Simulation summary

Crystal  Case  Theory  Remark  E_seg at the most stable site vs. the same site type in bulk CuAl2 (negative if bound) [eV]
Ta substituting for Al at the (101)[010] symmetric tilt grain boundary in θ-CuAl2  1.08 at/nm² of solute  RPBE  not checked against measurements; a lower structure of the clean boundary exists  -0.13